Computed values

When orthorhombic RbMgPdF6 (Imma) is calculated with hybrid DFT (HSE06), the largest absolute integrated magnetization in any Pd atomic sphere is 0.60 μ_B. When rhombohedral YbFeF6 (R-3) is calculated with hybrid DFT (HSE06), the largest absolute integrated magnetization in any Fe atomic sphere is 4.15 μ_B and the largest absolute integrated magnetization in any Yb atomic sphere is 0.98 μ_B. We ran hybrid DFT (HSE06) on triclinic AgCu2ZrCl8 (P-1) and found that its largest absolute integrated magnetization in any Cu atomic sphere is 0.35 μ_B. We ran hybrid DFT (HSE06) on monoclinic C17H13CuN3O6 (C2) and found that its largest absolute integrated magnetization in any Cu atomic sphere is 0.75 μ_B. When Ba3FeO5 (Fmmm) is calculated with hybrid DFT (HSE06), the largest absolute integrated magnetization in any Fe atomic sphere is 3.07 μ_B and the largest absolute integrated magnetization in any O atomic sphere is 0.20 μ_B. When monoclinic RbCrP2O7 (P2_1/c) is calculated with hybrid DFT (HSE06), the largest absolute integrated magnetization in any Cr atomic sphere is 2.44 μ_B. We ran hybrid DFT (HSE06) on monoclinic Ce2NdTb3N6 (C2/m) (remark: 4f moments left out) and found that its largest absolute integrated magnetization in any Ce atomic sphere is 0.78 μ_B. When Ca2Ir3O9 (Im-3) is calculated with hybrid DFT (HSE06), the largest absolute integrated magnetization in any Ir atomic sphere is 0.69 μ_B and the largest absolute integrated magnetization in any O atomic sphere is 0.32 μ_B. When orthorhombic BiCr2WO8 (Cmmm) is calculated with hybrid DFT (HSE06), the largest absolute integrated magnetization in any Cr atomic sphere is 2.45 μ_B. When orthorhombic Tl2FeSnF6 (Pmmn) is calculated with hybrid DFT (HSE06), the largest absolute integrated magnetization in any Fe atomic sphere is 3.45 μ_B. When triclinic Li2CrSnF6 (P1) is calculated with hybrid DFT (HSE06), the largest absolute integrated magnetization in any Cr atomic sphere is 3.08 μ_B. We ran hybrid DFT (HSE06) on Ta3Te2S4 (P3m1) and found that its largest absolute integrated magnetization in any Ta atomic sphere is 0.36 μ_B and its largest absolute integrated magnetization in any Te atomic sphere is 0.13 μ_B. When monoclinic Tl3Cu2O4 (C2/c) is calculated with hybrid DFT (HSE06), the largest absolute integrated magnetization in any Cu atomic sphere is 0.68 μ_B. We ran hybrid DFT (HSE06) on monoclinic Sr2CdReO6 (C2/m) and found that its largest absolute integrated magnetization in any Re atomic sphere is 0.43 μ_B. We ran hybrid DFT (HSE06) on Na3PdIn2O6 (C2/m) and found that its largest absolute integrated magnetization in any Pd atomic sphere is 0.56 μ_B and its largest absolute integrated magnetization in any O atomic sphere is 0.10 μ_B. We ran hybrid DFT (HSE06) on trigonal SrLa2Mn3O9 (P-3m1) and found that its largest absolute integrated magnetization in any Mn atomic sphere is 3.26 μ_B.